At the rVV10 level, NbS₂ [C2/m] shows a mean density of states in a window of roughly ±0.4 eV centred on EF of 0.554 states/eV per atom and a highest zone-center phonon frequency of the computed cell of 375.5 1/cm.